First-principles data

LuY₂Al in P4/mmm | PBEsol | net magnetic moment μ: 0.0 μB/atom
ilmenite NaSbO₃ in R-3 | HSE06 | net magnetic moment μ: 0.0 μB/atom
Ti₂TaC₃ in Immm | r2SCAN | net magnetic moment μ: 0.0 μB/atom
KBiF4 in P21/m | r2SCAN | net magnetic moment μ: 0.0 μB/atom
Li₂BaAs₂ in I4/mmm | r²SCAN+rVV10 | net magnetic moment μ: 0.0 μB/atom
CaYbN in P3m1 | r²SCAN+rVV10 (remark: the magnetic order is undecided) | net magnetic moment μ: 0.0 μB/atom
La₃Mg₂Be₂Si₄ in Pmmm | r2SCAN | net magnetic moment μ: 0.0 μB/atom
ZnBr₂O₄ in I-42d | r2SCAN | net magnetic moment μ: 0.0 μB/atom
Tl2Te3 in Pnma | r2SCAN | net magnetic moment μ: 0.0 μB/atom
Rh₂BeSi₂ in P-3m1 | r2SCAN | net magnetic moment μ: 0.0 μB/atom
Be₄IBrF₆ in C2 | r2SCAN | net magnetic moment μ: 0.0 μB/atom
MoSb₂O₆ in Fmm2 | r²SCAN+rVV10 | net magnetic moment μ: 0.0 μB/atom
Bi2MgGeTe5 in P3m1 | r2SCAN | net magnetic moment μ: 0.0 μB/atom
Sr₂PtH₆ in Fm-3m | r2SCAN | net magnetic moment μ: 0.0 μB/atom
Ge₂SeBr₂ in Pmn2₁ | r²SCAN+rVV10 | net magnetic moment μ: 0.0 μB/atom
SrBiI in P4/nmm | rev-vdW-DF2 | net magnetic moment μ: 0.0 μB/atom
distorted infinite-layer CaFeO₂ | r2SCAN | net magnetic moment μ: 0.0 μB/atom
Ti2MoSn in Fm-3m | r2SCAN | net magnetic moment μ: 0.0 μB/atom
NaSrP in P-62m | r2SCAN | net magnetic moment μ: 0.0 μB/atom
Hg₆Nb₆O₁₉Se₂ in I4₁/amd | r2SCAN | net magnetic moment μ: 0.0 μB/atom
P₈S₃ in R3 | r²SCAN+rVV10 | net magnetic moment μ: 0.0 μB/atom
CsTiOF₃ in P31m | r2SCAN | net magnetic moment μ: 0.0 μB/atom
SrTa₂Cl₁₂ in P4/nbm | r²SCAN+rVV10 | net magnetic moment μ: 0.0 μB/atom
Cs₃P₁₁ in R32 | r2SCAN | net magnetic moment μ: 0.0 μB/atom
ZnGeO3 in Pmma | r2SCAN | net magnetic moment μ: 0.0 μB/atom
Ti₃Rh₅ in P2₁/m | r2SCAN | net magnetic moment μ: 0.0 μB/atom
Ba6(Te2O6)(TeO3)2Br4 in C2/m | r²SCAN+rVV10 | net magnetic moment μ: 0.0 μB/atom
ZnAl2As4 in C2/c | r2SCAN | net magnetic moment μ: 0.0 μB/atom
LiTl₄F₅ in I4/m | r2SCAN | net magnetic moment μ: 0.0 μB/atom
K₂HCl in P4/mmm | r²SCAN+rVV10 | net magnetic moment μ: 0.0 μB/atom
BaZnB₂O₅ in C2 | r2SCAN | net magnetic moment μ: 0.0 μB/atom
Na2WO4 in Fd-3m | r²SCAN+rVV10 | net magnetic moment μ: 0.0 μB/atom